Calculated properties

Q: What does LDA give for CuAu-ordered InGaSb2 (P-4m2)?
A: The lowest optical phonon frequency at Γ (imaginary shown as negative) is 41.28 1/cm.

Q: What does PBE give for CdZnS2 (P-4m2)?
A: The lowest optical phonon frequency at Γ (imaginary shown as negative) is 69.14 1/cm.